Crystal; Symmetry; Method; Result
SrRh3Si2; P6/mmm; r²SCAN; resistivity times mean free path along worst axis 36.9 ×10⁻¹⁶ Ω m²
La5Ru19P12; P-62m; r²SCAN; resistivity times mean free path along worst axis 78.5 ×10⁻¹⁶ Ω m²
Ag5AuTe3; C2/c; r²SCAN; resistivity times mean free path along worst axis 328 ×10⁻¹⁶ Ω m²
La3Cu2Zn2P4; P-3m1; r²SCAN; resistivity times mean free path along worst axis 35.2 ×10⁻¹⁶ Ω m²
V4FeRu; P4/mmm; r²SCAN; "resistivity times mean free path along worst axis 15.1 ×10⁻¹⁶ Ω m²; spin polarisation of current 5 %"
Hf2ZrPdCu2Al3; Amm2; r²SCAN; resistivity times mean free path along worst axis 42.5 ×10⁻¹⁶ Ω m²
LaFe3Si2; P63/mmc; r²SCAN; "resistivity times mean free path along worst axis 24.4 ×10⁻¹⁶ Ω m²; spin polarisation of current 60 %"
Mg2AuGe; P4/mmm; r²SCAN; resistivity times mean free path along worst axis 9.27 ×10⁻¹⁶ Ω m²
MgNi3Si2; P63/mmc; r²SCAN; resistivity times mean free path along worst axis 14.4 ×10⁻¹⁶ Ω m²
BaCuGa2Si; Imm2; r²SCAN; resistivity times mean free path along worst axis 32.3 ×10⁻¹⁶ Ω m²
V2Ni3Ga; Cmmm; r²SCAN; "resistivity times mean free path along worst axis 20.6 ×10⁻¹⁶ Ω m²; spin polarisation of current -12 %"
MnCu5Sn2; P4/mmm; r²SCAN; "resistivity times mean free path along worst axis 14.1 ×10⁻¹⁶ Ω m²; spin polarisation of current 43 %"
TlCuTe; P-6m2; r²SCAN+rVV10; resistivity times mean free path along worst axis 192 ×10⁻¹⁶ Ω m²
Ac2Al3Si; Pmm2; r²SCAN; resistivity times mean free path along worst axis 33.7 ×10⁻¹⁶ Ω m²
La5Zn2Al; I4/mcm; r²SCAN; "resistivity times mean free path along worst axis 25.5 ×10⁻¹⁶ Ω m²; spin polarisation of current 3 %"
WFe2Ir; I-4m2; r²SCAN; "resistivity times mean free path along worst axis 11.3 ×10⁻¹⁶ Ω m²; spin polarisation of current -12 %"
Ca2IrPd3Ge4; P-4m2; r²SCAN; resistivity times mean free path along worst axis 98.0 ×10⁻¹⁶ Ω m²
Ag6GaAl; R-3; r²SCAN; resistivity times mean free path along worst axis 14.7 ×10⁻¹⁶ Ω m²
TiV2B4; Immm; r²SCAN; resistivity times mean free path along worst axis 27.3 ×10⁻¹⁶ Ω m²
YCo2GeC; Cmcm; r²SCAN; resistivity times mean free path along worst axis 23.9 ×10⁻¹⁶ Ω m²
La3NiRu; Pmmn; r²SCAN; "resistivity times mean free path along worst axis 34.4 ×10⁻¹⁶ Ω m²; spin polarisation of current 21 %"
La2Pt2In; Cmmm; r²SCAN; resistivity times mean free path along worst axis 23.8 ×10⁻¹⁶ Ω m²
Sr2MnPt3Si4; P-4m2; r²SCAN; "resistivity times mean free path along worst axis 70.3 ×10⁻¹⁶ Ω m²; spin polarisation of current 11 %"
Ca2CoAl4Ge2; I4/mmm; r²SCAN; resistivity times mean free path along worst axis 80.0 ×10⁻¹⁶ Ω m²
Sr3La3Si4; Amm2; r²SCAN; resistivity times mean free path along worst axis 343 ×10⁻¹⁶ Ω m²
CuMgRhO4; Imma; r²SCAN+U; "resistivity times mean free path along worst axis 82.3 ×10⁻¹⁶ Ω m²; spin polarisation of current 100 %"
SrMgIn2; P4/mmm; r²SCAN; resistivity times mean free path along worst axis 29.0 ×10⁻¹⁶ Ω m²
HoPd2Ge2; I4/mmm; r²SCAN; resistivity times mean free path along worst axis 15.2 ×10⁻¹⁶ Ω m²
Co4Rh; I4/m; r²SCAN; "resistivity times mean free path along worst axis 7.50 ×10⁻¹⁶ Ω m²; spin polarisation of current 33 %"
VMo2B4; Immm; r²SCAN; resistivity times mean free path along worst axis 12.1 ×10⁻¹⁶ Ω m²
Hf2RhIr; Pmmn; r²SCAN; resistivity times mean free path along worst axis 14.4 ×10⁻¹⁶ Ω m²
Ti5CrGa2; P-4m2; r²SCAN; resistivity times mean free path along worst axis 27.5 ×10⁻¹⁶ Ω m²